- Sr<sub>2</sub>CaHf<sub>3</sub>O<sub>9</sub> (P4/mmm), under an applied pressure of 4.5 GPa: DFT (r2SCAN) average volume per atom 13 Å³/atom
- GaAlNSb (R3m): DFT-LDA average volume per atom 18 Å³/atom
- Au<sub>4</sub>GaPb (R3): DFT (PBEsol) average volume per atom 19 Å³/atom
- HfMo2CN2 (P3m1), at 2 GPa: DFT (PBEsol) average volume per atom 12 Å³/atom
- ZrSi<sub>3</sub>C<sub>2</sub>Ge<sub>2</sub> (R3m), under an applied pressure of 8 GPa: GFN1-xTB (tight binding) average volume per atom 16 Å³/atom
- GaAlSb<sub>2</sub> (R3m): PW91 average volume per atom 30 Å³/atom
- SnSi<sub>3</sub>C<sub>4</sub> (P-43m), uniaxial strain ε = -2.4% along [111]: DFT (PBEsol) average volume per atom 11 Å³/atom
- MgZnO2 (P-4m2), -3% biaxial strain in the (001) plane: SevenNet-l3i5+D3(BJ) (machine-learned potential) average volume per atom 12 Å³/atom